Calculated properties

## monoclinic ordered AlP0.4As0.4Sb0.2 (No. 8)
DFT-PBEsol results
polycrystalline P-wave velocity: 6.067 km s⁻¹
transverse sound velocity v_t of the polycrystalline aggregate: 3.393 km s⁻¹
Debye characteristic temperature from elastic data: 395.8 K

## antiperovskite Sr3SnO
DFT-PBEsol results
polycrystalline P-wave velocity: 4.493 km s⁻¹
transverse sound velocity v_t of the polycrystalline aggregate: 2.793 km s⁻¹
Debye characteristic temperature from elastic data: 307.4 K